Calculated properties

[DD-r2SCAN] β-Ga2O3, P_O defect, at the O site with 3 Ga neighbors (average distance 1.91 Å), spin moment 1 μB in the 0 charge state and 0 μB in the -1 charge state (remark: one charge is never the lowest (negative U); the host also self-traps holes; such values missed their lab check): vertical emission energy for radiative hole capture at charge state -1 = 2.39 eV, vertical valence-band-to-defect transition energy, initial charge 0 = 4.78 eV
[HISS] C on Si's site near the interface of nitrided SiO2 on the polar faces of 4H-SiC, 1.1 Å into the 4H-SiC from interface 2, the C face, (000-1), of 4H-SiC against nitrided SiO2, at a site bonded to 2 C + 2 N (remark: one site in one model; one charge is only metastable; its depth differs with its charge; the same calculation in HSE06 missed its lab check): (-2/-4) charge transition level above the VBM of 4H-SiC = 4.40 eV, (-3/-4) charge transition level above the VBM of 4H-SiC = 4.37 eV